Simulation summary

crystal  symmetry  system  theory  remark  result
BaMnF4  Cmc21  (010) surface, 22.6 Å film  LDA+U  not the ground state; doubtful: it includes the strain energy of another functional's geometry  surface energy 0.5 J/m^2
In4AlN5  I-4m2  (100) surface, 6.9 Å film  HSE12  doubtful: the cells may differ in a second way, such as a distortion that only some of them made, so their differences needn't come from the stated change  E_vac − E_VBM 6.0 eV
breathing pyrochlore CuGaCr₄S₈  -  neutral Cr interstitial, 28-atom host supercell  r2SCAN  not the ground state  max. displacement of host atoms 0.320 Å
Ti₅MoCu₂(1 0 0) surface  I4/mmm  d_slab = 11.1 Å  HSE06  -  computed Eg 0.0 eV